Simulation summary

hexagonal palladium silicide, (10-10) surface, 5.6 Å thick film by r2SCAN meta-GGA (remark: doubtful: it includes the strain energy of another functional's geometry) => surface formation energy 1.59 J m⁻²
L12 Ni3Pt, (111) surface, 6.3 Å thick film by PET-OMat-S (machine-learned potential) => surface formation energy 1.85 J m⁻²
Pd2CaAs2 (I4/mmm), (100) surface, 6.4 Å thick film by r2SCAN meta-GGA => surface formation energy 0.90 J m⁻²
TiMoNH (R3m), (11-20) surface, 8.9 Å film by PET-OMat-S (machine-learned potential) => surface formation energy 2.15 J m⁻²
CdAg (Pm-3m), (110) surface, 4.7 Å thick film by DFT (PBEsol) => surface formation energy 0.82 J m⁻²
L12 Zn3Nb, (111) surface, 9.1 Å thick film by PW91 (remark: doubtful: it includes the strain energy of another functional's geometry) => surface formation energy 1.75 J m⁻²
CdO (Fm-3m), (110) surface, 9.9 Å film by BLYP (remark: doubtful: it includes the strain energy of another functional's geometry) => surface formation energy 0.90 J m⁻² [experimental value: CdO (Fm-3m): mean surface energy 0.5 J/m² (rough surface enthalpy from heat of dissolution of powder, heat of solution calorimetry)]
NaCl-type barium sulfide, (110) surface, 13.3 Å thick film by SevenNet-l3i5 (machine-learned potential) => surface formation energy 0.57 J m⁻²
β-mercury, (110) surface, 13.4 Å thick film by DFT-LDA (remark: doubtful: it includes the strain energy of another functional's geometry) => surface formation energy 0.40 J m⁻²
HfSiC2 (P63mc), (11-20) surface, 8.3 Å thick film by DFT-LDA (remark: doubtful: it includes the strain energy of another functional's geometry) => surface formation energy 1.72 J m⁻²
MnP-type palladium monosilicide (Pnma), (010) surface, 6.9 Å thick film by DFT (PBEsol) (remark: doubtful: it includes the strain energy of another functional's geometry) => surface formation energy 1.63 J m⁻²
CdZnTe2 (I-42d), (110) surface, 11.1 Å film by MS2 (remark: doubtful: it includes the strain energy of another functional's geometry) => surface formation energy 0.30 J m⁻²